Simulation summary

## CrAs (Pnma)
vdW-DF2 results
formation energy: -0.10 eV/atom